In5AlN6 (space group P3m1) was studied in GFN1-xTB (tight binding), where its C44 equals 23.98 GPa, its νH equals 0.335, its calculated Vickers hardness (empirical relation) equals 4.433 GPa, its longitudinal acoustic velocity (polycrystalline average) equals 4.541 km s⁻¹, its transverse sound velocity vt of the polycrystalline aggregate equals 2.264 km s⁻¹ and its Debye characteristic temperature from elastic data equals 296.8 K.